Formula; Case; Method; Remark; O 1s BE shift (initial state only) vs. mean O BE of the defect-free film [eV]; O 1s binding energy shift in the initial-state approximation, relative to the same atom without the defect [eV]
InGaZnO4 (amorphous, low density, 4.75 g/cm³); "O atom (bonded to 1 In, 1 Ga and 2 Zn; 3.47 Å from the defect) at interstitial H (charge +1; as a hydroxyl; nearest metals Zn at 2.4 Å, Ga at 2.5 Å, Ga at 2.6 Å, In at 2.8 Å and In at 3.0 Å)"; r2SCAN; "not checked against measurements; a learned potential made the glass; includes a lasting rearrangement of the glass; without the cell's charged background, about 0.2 eV higher per unit of positive charge; with the core hole its sign may differ"; 0.66; 0.31